Simulation summary

r2SCAN+rVV10 gives Cu4MoW3O14 (P1, no. 1) (remark: doubtful: it includes the strain energy of another functional's geometry) a ΔH_mix relative to Cu2Mo2O7 (P-1) and Cu2W2O7 (P-1) of -2.826 meV per atom.